When ScVRu2 in Fm-3m is calculated with RPA on RPBE's orbitals, for r2SCAN's lowest face, the surface energy by the RPA is 2.64 J/m².
When Zn (zinc) in #194 is calculated with RPA on RPBE's orbitals, for r2SCAN+rVV10's lowest face, the surface energy by the RPA is 0.45 J/m².
We ran RPA on RPBE's orbitals, for r2SCAN+rVV10's lowest face on AlB4Mg in #191 and found that its surface energy by the RPA is 2.00 J/m².
When C2TiV in #166 is calculated with RPA on RPBE's orbitals, for r2SCAN+rVV10's lowest face, the surface energy by the RPA is 1.80 J/m².
We ran RPA on RPBE's orbitals, for r2SCAN's lowest face on Al2LiRh in #225 and found that its surface energy by the RPA is 1.46 J/m².
We ran RPA on RPBE's orbitals, for r2SCAN's lowest face on Al3GePd4 in #146 and found that its surface energy by the RPA is 1.57 J/m².
When AlLi2Ru in #216 is calculated with RPA on RPBE's orbitals, for r2SCAN's lowest face, the surface energy by the RPA is 1.22 J/m².
When AlRh3 in #139 is calculated with RPA on RPBE's orbitals, for r2SCAN's lowest face, the surface energy by the RPA is 2.25 J/m².
We ran RPA on RPBE's orbitals, for r2SCAN+rVV10's lowest face on AlCLi in #216 and found that its surface energy by the RPA is 1.67 J/m².
We ran RPA on RPBE's orbitals, for r2SCAN's lowest face on Al2GeZr in #139 and found that its surface energy by the RPA is 1.24 J/m².
We ran RPA on RPBE's orbitals, for r2SCAN+rVV10's lowest face on Al3N3Ti5 in #156 and found that its surface energy by the RPA is 1.15 J/m².
When NiSi3 in #11 is calculated with RPA on RPBE's orbitals, for r2SCAN+rVV10's lowest face, the surface energy by the RPA is 1.11 J/m².